Calculated properties

r2SCAN predicts that CSi (space group P63mc) (4H structure, compressive strain applied along [0001], other strain components free to relax) has a true compressive stress at 12% compression of 74.9 GPa, a true compressive stress at 14% compression of 85.1 GPa, a true compressive stress at 16% compression of 93.2 GPa, a true compressive stress at 18% compression of 96.8 GPa, a true compressive stress at 20% compression of 98.2 GPa and a true compressive stress at 21% compression of 97.9 GPa. PBEsol gives NTi (space group Fm-3m) (compressive loading in the [110] direction, uniaxial stress state) a true compressive stress at 0.8% compression of 3.89 GPa, a true compressive stress at 2% compression of 9.92 GPa, a true compressive stress at 4% compression of 20.4 GPa, a true compressive stress at 6% compression of 31.3 GPa, a true compressive stress at 8% compression of 43.6 GPa and a true compressive stress at 10% compression of 57.7 GPa.